compound; case; method; remark; result
MFM capacitor at 0 V (ferroelectric: Pca21 Hf₀.₅Zr₀.₅O₂ (111), both electrodes: Al (111)); 6 cation layers thick, ordered alloy, fcc Al strained to match the film, abrupt interfaces, single domain, polarization relative to cubic fluorite; RPBE on r2SCAN+rVV10 geometries; "the same calculation in r2SCAN+rVV10 missed its lab check; includes any change in the interface's bonding"; change in the interfacial barrier EC − EF on ferroelectric switching (P away from minus toward the electrode) -0.08 eV
shorted capacitor of wurtzite Al0.67Sc0.33N (0001) on Pt(111) and under Al(111); 8 cation planes thick, ordered alloy with zigzag chains of the rarer cation, fcc Pt and fcc Al strained to fit the film, abrupt single-domain model, at the top electrode; r2SCAN+rVV10; "this method missed its lab check; an electrode reconstructed; includes any change in the interface's bonding"; "change in the interfacial barrier EC − EF on ferroelectric switching (P away from minus toward the electrode) 0.05 eV; thick-film-scaled ΔΦB for electrons (P away from electrode − P toward electrode) 0.05 eV; effective interfacial screening length 0.002 Å"
a shorted capacitor of tetragonal (P4mm) KNbO3 (001) between Ru-ended RuAl(001) electrodes; 17 cation planes thick, ending in KO, CsCl-type RuAl strained to fit the film, abrupt single-domain model; r2SCAN+rVV10; "this method missed its lab check; the electrode is strained by up to 5.8%; sensitive to the k-mesh; carriers spilled into the film in r2SCAN+rVV10, so barriers and fields reflect a pinned band edge, not the interface; includes any change in the interface's bonding"; "change in the interfacial barrier EC − EF on ferroelectric switching (P away from minus toward the electrode) 0.44 eV; thick-film-scaled ΔΦB for electrons (P away from electrode − P toward electrode) 0.50 eV; effective interfacial screening length 0.059 Å"
T-phase (P4mm) BaTiO₃ (001) layer between two grounded Cr (001) contacts; tFE = 17 cation layers, TiO₂-terminated, BCC Cr strained to the ferroelectric's lattice, sharp interfaces, single domain; RPBE on r2SCAN+rVV10 geometries; "the same calculation in r2SCAN+rVV10 missed its lab check; sensitive to spin; carriers spilled into the film in r2SCAN+rVV10, so barriers and fields reflect a pinned band edge, not the interface; includes any change in the interface's bonding"; change in the interfacial barrier EC − EF on ferroelectric switching (P away from minus toward the electrode) 0.60 eV
hexagonal wurtzite AlN(0001) slab between the O-terminated (100) surfaces of two RuO₂ electrodes shorted together; single polar domain, 8 cation layers thick, RuO₂ (rutile structure) strained to the film's in-plane lattice; LDA on r2SCAN+rVV10 geometries; "the same calculation in r2SCAN+rVV10 missed its lab check; an electrode reconstructed; an interface reacted; includes any change in the interface's bonding"; change in the interfacial barrier EC − EF on ferroelectric switching (P away from minus toward the electrode) 1.32 eV
a shorted capacitor of polar (Pca21) ZrO2 (111) between Mo(111) electrodes; 6 cation planes thick, bcc Mo strained to fit the film, abrupt single-domain model, polarization counted from cubic fluorite; TASK on r2SCAN+rVV10 geometries; "the same calculation in r2SCAN+rVV10 missed its lab check; the electrode is strained by up to 6.8%; includes any change in the interface's bonding"; change in the interfacial barrier EC − EF on ferroelectric switching (P away from minus toward the electrode) -0.41 eV
ferroelectric Pca2_1 Hf₀.₅Zr₀.₅O₂(001) film sandwiched between W(110) electrodes under short-circuit conditions; 8 cation planes thick, ordered alloy, bcc W strained to fit the film, abrupt single-domain model, polarization counted from cubic fluorite, with Ti in place of all the outermost cations at its top interface, at the top electrode; PBEsol with a finer k-mesh on r2SCAN+rVV10 geometries; "the same calculation in r2SCAN+rVV10 missed its lab check; includes any change in the interface's bonding"; change in the interfacial barrier EC − EF on ferroelectric switching (P away from minus toward the electrode) -0.14 eV
wurtzite AlN(0001) thin-film capacitor with its top and bottom Mo(110) electrodes shorted together; thickness 6 cation planes, bcc-Mo strained in plane to the ferroelectric, atomically sharp interfaces, monodomain; LDA on r2SCAN+rVV10 geometries; "the same calculation in r2SCAN+rVV10 missed its lab check; the film is so thin that its interfaces distort its middle; includes any change in the interface's bonding"; change in the interfacial barrier EC − EF on ferroelectric switching (P away from minus toward the electrode) -0.59 eV
wurtzite Al₀.₆₇Sc₀.₃₃N(0001) thin-film capacitor with its top and bottom Al(111) electrodes shorted together; 8 cation planes thick, ordered alloy with zigzag chains of the rarer cation, fcc Al strained to fit the film, abrupt single-domain model, with 1/3 N removed and 1/3 O added for each outermost cation at its top interface, at the bottom electrode; r2SCAN+rVV10; "this method missed its lab check; an electrode reconstructed; includes any change in the interface's bonding"; "change in the interfacial barrier EC − EF on ferroelectric switching (P away from minus toward the electrode) -0.20 eV; thick-film-scaled ΔΦB for electrons (P away from electrode − P toward electrode) -0.20 eV; effective interfacial screening length -0.008 Å"
a shorted capacitor of tetragonal (P4mm) PbTiO3 (001) between SrO-ended SrRuO3(001) electrodes; 17 cation planes thick, ending in TiO2, at -3% biaxial strain, cubic perovskite SrRuO3 strained to fit the film, abrupt single-domain model; PBEsol on r2SCAN+rVV10 geometries; "the same calculation in r2SCAN+rVV10 missed its lab check; sensitive to spin; carriers spilled into the film in r2SCAN+rVV10, so barriers and fields reflect a pinned band edge, not the interface; includes any change in the interface's bonding"; change in the interfacial barrier EC − EF on ferroelectric switching (P away from minus toward the electrode) 2.37 eV
ferroelectric Pca2_1 HfO₂(001) film sandwiched between Mo(110) electrodes under short-circuit conditions; abrupt single-domain model, 8 cation planes across the film, bcc Mo lattice-matched to the film by strain, cubic fluorite as the polarization reference; PBEsol with a finer k-mesh on r2SCAN+rVV10 geometries; "the same calculation in r2SCAN+rVV10 missed its lab check; includes any change in the interface's bonding"; change in the interfacial barrier EC − EF on ferroelectric switching (P away from minus toward the electrode) -0.24 eV
ferroelectric Pca2_1 Hf₀.₅Zr₀.₅O₂(111) film sandwiched between Ru(0001) electrodes under short-circuit conditions; 6 cation planes thick, ordered alloy, hcp Ru strained to fit the film, abrupt single-domain model, polarization counted from cubic fluorite, with 1/2 O added for each outermost cation at its top interface, at the top electrode; r2SCAN+rVV10; "this method missed its lab check; includes any change in the interface's bonding"; "change in the interfacial barrier EC − EF on ferroelectric switching (P away from minus toward the electrode) -0.11 eV; thick-film-scaled ΔΦB for electrons (P away from electrode − P toward electrode) -0.11 eV; effective interfacial screening length -0.015 Å"